Simulation summary

Q: What does r²SCAN give for a sheet of VMoO5 (+2% uniaxial strain in its plane, at right angles to a shortest lattice vector, other dimensions held)?
A: The E_vac − E_CBM is 5.59 eV.